dried a-SiO2 slab with a free OH coverage of 1.4 nm⁻² and strained Si exposed at the surface, Hf atom (in C11H13Hf; bonded to 11 C, and to O of the surface) of reacted HfCp2Me2 (split into C11H13Hf (on O) and CH3 (on Si)), coverage 0.69 per nm² / r2SCAN+rVV10 (remark: one small patch, and a learned potential made the glass; the surface is metastable, as it has a lower form; other products may be lower) / minimum Hf–C bond length: 2.25 angstrom / maximum Hf–C bond length: 2.53 angstrom / adsorbate–surface Hf–O bond length: 1.96 angstrom / vertical distance above the highest heavy atom of the adsorbate-free surface: 1.7 angstrom
Ru(0001), with a quarter layer of O in hcp hollows (2×2), Hf atom (bonded to 10 C and 2 Cl, and to O of the surface) of intact adsorbed HfCp2Cl2, coverage 0.99 per nm² / r2SCAN+rVV10 / minimum Hf–C bond length: 2.46 angstrom / maximum Hf–C bond length: 2.62 angstrom / minimum Hf–Cl bond length: 2.69 angstrom / maximum Hf–Cl bond length: 2.70 angstrom / adsorbate–surface Hf–O bond length: 2.13 angstrom / vertical distance above the highest heavy atom of the adsorbate-free surface: 2.1 angstrom